Simulation summary

Ziman's formula (on r2SCAN's electron-phonon coupling, with PBEsol's spin-orbit correction) run on Hf3BeBN2 (R3m), spin-orbit: if heavy finished: rise of the phonon-limited resistivity with temperature at 300 K in r2SCAN, with any correction for spin-orbit coupling = 0.447 % per K